First-principles data

At the r²SCAN+rVV10 level, the reaction N-H* + Ru(dmpd)2 → N-Ru(dmpd)* + Hdmpd (Ru(dmpd)2 = bis(2,4-dimethylpentadienyl)ruthenium) at a full inhibitor layer of acetic acid (bound by AcOH + NH2* → C2H3O2* + NH3; 4.3 per nm²), less one molecule per cell, on amorphous Si₃N₄ film surface with NH₂ and NH site densities of 4.3 and 4.3 nm⁻², respectively (1.16 nm² cell) (remark: a spectator ligand has slipped on or left its metal; one patch of a glass that a learned potential made; the slab has a lower form) shows a Bader charge of the reacting N atom at the transition state of -2.05 e, a Bader charge of the reacting H atom at the transition state of 0.27 e, a Bader charge of the reacting Ru atom at the transition state of 0.88 e and a Bader charge of the reacting C atom at the transition state of -0.17 e.